Computed values

OH-terminated α-cristobalite SiO2(101) bearing 4.9 single Si–OH groups per square nanometer, surface O atom (bonded to Si, and to Zr of the adsorbate; 0.4 Å below the adsorbate-free surface's top heavy atom) beside the adsorbed product of the step O-H* + Zr(NEtMe)4 → O-Zr(NEtMe)3* + HNEtMe, surface coverage 0.61 nm⁻² | HSE06 ΔSCF on r2SCAN+rVV10 geometries (remark: its lab check passed, but had no case like this; the product may have lower forms) | O 1s XPS binding energy referred to the vacuum level of the surface before adsorption and calibrated to a single measured peak 536.18 eV | O 1s chemical shift referenced to the substrate's own O 1s line -1.77 eV